DFT results

Q: What does DD-PBE0 + transition-state theory with r2SCAN prefactors give for an interstitial O2 molecule in amorphous InGaZnO4 (cooled at 270 K/ps) (mean over sites beside voids) (remark: a learned potential made the glass; not checked against measurements; it may sooner change its charge at most sites; a lower hop is often missed; one hop doesn't show how mobile it is)?
A: The log10 of the lowest-barrier hop's rate per second, charge 0, O2 moving to another site, at 100 °C is -9.8, the log10 of the lowest-barrier hop's rate per second, charge 0, O2 moving to another site, at 250 °C is -3.6 and the log10 of the lowest-barrier hop's rate per second, charge 0, O2 moving to another site, at 400 °C is -0.2.

Q: What does DD-PBE0 + transition-state theory with r2SCAN prefactors give for F on O's site in amorphous In-Ga oxide (In:Ga = 1:2) (mean over sites) (remark: a learned potential made the glass; not checked against measurements; a lower hop is often missed; one hop doesn't show how mobile it is)?
A: The log10 k_hop for F relocating by its lowest-barrier hop, k in s⁻¹, q = +1, 100 °C is -10.4, the log10 k_hop for F relocating by its lowest-barrier hop, k in s⁻¹, q = +1, 250 °C is -3.6 and the log10 k_hop for F relocating by its lowest-barrier hop, k in s⁻¹, q = +1, 400 °C is 0.1.